Compound, Symmetry, System, Method, Remark, Defect formation enthalpy ΔHf [eV]
YV₂Al₄, I4/mmm, "Va_Y⁰, 28-atom host supercell, chemical potentials taken from the elemental phases", optPBE-vdW, doubtful: it includes the strain energy of another functional's geometry, 2.17
Mg3RhAl3Si2, P31m, "neutral Si vacancy, 54-atom cell, from the pure elements", HSE06, doubtful: it includes the strain energy of another functional's geometry, 0.67
Zr₄O, R3̄, "Zrᵢ⁰, Zr-rich environment, 30 atoms per supercell", PET-OMat-S (machine-learned potential), -, 2.76
Hf₃S₂Se₂Te₂, C2, "V_Hf⁰ (site 1 of 3), 27-atom host supercell, chemical potentials taken from the elemental phases", optB88-vdW, doubtful: it includes the strain energy of another functional's geometry, 5.56